Calculated properties

EAM (force field) run on Pt6CoAl2 [Fmmm] finished: shear modulus (Hill average) = 66.31 GPa, Young's modulus (Hill average) = 181.9 GPa, highest zone-centre vibration of the computed cell = 298.1 cm⁻¹, Poisson's ratio (Hill average) = 0.372, longitudinal speed of sound in a polycrystal = 4.474 km/s, transverse speed of sound in a polycrystal = 2.023 km/s
EAM (force field) run on Co4Ag5Cu3 [#156] finished: shear modulus (Hill average) = 39.48 GPa, Young's modulus (Hill average) = 107.2 GPa, elastic constant C11 = 182.4 GPa, elastic constant C12 = 109.5 GPa, elastic constant C13 = 85.04 GPa, elastic constant C33 = 202.6 GPa
PET-MAD-S 1.6 (machine-learned potential) run on Rb2Al2Se3S [#1] finished: shear modulus (Hill average) = 8.78 GPa, Young's modulus (Hill average) = 22.38 GPa, Poisson's ratio (Hill average) = 0.274, longitudinal speed of sound in a polycrystal = 2.928 km/s, transverse speed of sound in a polycrystal = 1.633 km/s, elastic Debye temperature = 172.1 K
PET-OMAD-S (machine-learned potential) run on Ga4AlPSb4 [Imm2] finished: shear modulus (Hill average) = 28.13 GPa, Young's modulus (Hill average) = 71.79 GPa, Poisson's ratio (Hill average) = 0.276, Vickers hardness (empirical estimate) = 4.248 GPa, longitudinal speed of sound in a polycrystal = 4.213 km/s, transverse speed of sound in a polycrystal = 2.344 km/s